ωB97X-D3(BJ) gives the gas-phase oxidative addition MoCp(CO)(NO) + CH3OH → MoH(CH3O)Cp(CO)(NO) an O–H interatomic distance for the bond undergoing reaction in the second reactant of 0.96 angstrom, a Mayer's bond order for the reacting oxygen-hydrogen bond in the second-listed reactant of 0.98 and a net atomic charge of O in the second reactant from Hirshfeld analysis of -0.26 e. RPBE gives Mn(Nb)-V(Nb) in body-centered cubic niobium (in the lowest-energy configuration along its migration path) (remark: the same calculation in PBEsol missed its lab check) a lowest eigenvalue of the elastic dipole tensor (positive for lattice expansion) of -16.3 eV, a middle principal value of the elastic dipole tensor P_ij (positive = expands the crystal) of -16.3 eV and a largest principal value of the elastic dipole tensor (positive for lattice expansion) of -15.4 eV. LC-ωPBE-D3(BJ)/SMD//B3LYP-D4 gives the aqueous oxidation of the Si-Si bond of Si(OH)F-Si on an edge of a ten-atom cage cut from silicon and capped with H, as on a (100) face (a cluster model of silicon) by peracetic acid (3 more waters included explicitly, 1 mol dm⁻³ etchant, oxidation proceeds stepwise) (remark: this method missed its lab check) a G(reactant complex) − G(separated reactants) at 25 °C of 15.8 kJ/mol, an activation free energy ΔG‡ from the isolated reactants to TS1 at 25 °C (H transfer with formation of the Si-O bond) of 46.6 kJ/mol, a G(adduct intermediate) − G(separated reactants) at 25 °C of 39.3 kJ/mol, a relative Gibbs energy of TS2 at 25 °C (forming Si-O, breaking Si-Si and O-O, transferring H, separated reactants = 0) of 84.6 kJ/mol and a Gibbs free energy change from the separated reactants to the product complex at 25 °C of -496.9 kJ/mol. rev-vdW-DF2 on r²SCAN+rVV10 geometries predicts that the reaction Si-O + H2 → Si-H + H-O of one molecule with one Si-O bond in amorphous SiO2 with one OH group to six Si (modelled as Si36O75H6) (at one 1.64 Å bond picked for a low transition state, with the attacked Si bonded to 4 O, and the leaving O to 2 Si at an angle of 120° to the bond) (remark: barely checked against measurements; the glass is a bond-switching model; probably about 0.2 eV too low, to judge by coupled cluster on molecules) has an energy of the transition state with respect to the separated reactants (free molecule and glass) of 2.09 eV and a reaction barrier measured from the molecule's most stable state beside the bond of 2.27 eV. r²SCAN-D4//ωB97X-D3(BJ) gives the dipolar dissociation (DD) channel e⁻ + SiFClBr → Cl⁻ + [SiFBr]⁺ + e⁻ (gas phase) (remark: not checked against measurements) a thermodynamic energy threshold E_thr at 0 K of 9.11 eV. PBE0-D3(BJ)//ωB97X-D3(BJ) gives gaseous W(CO)(NH3)⁻ (quartet, anion of: ammine(carbonyl)tungsten) (remark: the doublet is spin-contaminated, so the true gap may differ much) an electronic energy of the S = 1/2 state relative to the S = 3/2 state of 0.32 eV. DFT-r2SCAN gives an O atom (bonded to 2 In and 1 Ga; 3.56 Å from the defect) at interstitial H (charge +1; as a hydroxyl; nearest metals Ga at 2.4 Å, Zn at 2.6 Å, Ga at 2.6 Å, In at 2.7 Å and In at 2.7 Å) in amorphous phase of InGaZnO4 (270 K/ps quench) (remark: such values missed their lab check; a learned potential made the glass) an electric quadrupole coupling constant C_Q of the O-17 nucleus of 4.84 MHz and an asymmetry parameter of the nuclear quadrupole interaction of 0.26. DFT-PBEsol gives the P21/c monoclinic phase of Hf0.75Zr0.25O2 with La dopants at 12.5% of cation sites and charge-neutralizing O vacancies at 3.12% of sites (fully relaxed, single Hf21Zr7La4O62 SQS) (remark: not checked against measurements) a min(a_pc, b_pc, c_pc) of 5.187 angstrom, a length of the middle pseudocubic axis of 5.233 angstrom and a maximum pseudocubic lattice parameter of 5.333 angstrom. DFT-HSE06 predicts that interstitial Ti in monoclinic HfO2 (P21/c) (charge +3, spin 1/2, about C1 symmetry, nucleus: Hf with 7 O at 2.00 to 2.29 Å, 3.17 Å from the atom with the most spin) (remark: hardly checked against measurements for such a metal; the isotropic part lacks core polarization) has a hafnium-177 hyperfine interaction tensor eigenvalue closest to zero of 10.0 MHz, a hafnium-177 hyperfine interaction tensor eigenvalue with the middle absolute value of 10.5 MHz and a ¹⁷⁷Hf principal hyperfine coupling constant (largest in magnitude) of 11.4 MHz. PBE0-D3(BJ)//ωB97X-D3(BJ) predicts that the gas-phase atomization of SbBr to Sb + Br (remark: not checked against measurements) has a BDE at 0 K of 2.71 eV. rev-vdW-DF2 predicts that the dissociation of adsorbed CH2N into adsorbed CH2 and N on W(110) (remark: not checked against measurements) has a reaction energy with each species adsorbed separately of -0.75 eV. scalar-relativistic CCSD(T) predicts that an isolated pair of neutral Ag and Ba atoms (lowest electronic state found, head-on collision, by centre-of-mass energy) (remark: not checked against measurements) has a minimum approach distance at an energy of 1 eV of 2.243 angstrom, a minimum approach distance at an energy of 3 eV of 2.067 angstrom, a minimum approach distance at an energy of 100 eV of 1.234 angstrom, a minimum approach distance at an energy of 300 eV of 0.991 angstrom, a minimum approach distance at an energy of 1000 eV of 0.731 angstrom and a minimum approach distance at an energy of 3000 eV of 0.528 angstrom.